Calculated properties

Compound & Functional & Remark & Activation barrier from the adsorbed reactant [eV] \\
\hline
the reaction CHOH* → COH* + H* on Ir(111) & optB88-vdW//rev-vdW-DF2 & the same calculation in rev-vdW-DF2 missed its lab check & 0.43 \\